{"formula": "potassium hexachloroniobate(IV)", "sg": "P4/mnc, no. 128", "xc": "r2SCAN+rVV10", "cell volume per atom [Å³/atom]": 26.3}
{"formula": "Hf2NiPdCu2Ga2", "sg": "P-4m2, no. 115", "xc": "r2SCAN meta-GGA", "Re(ε) at 633 nm": 1.8, "Im(ε) at 633 nm": 17}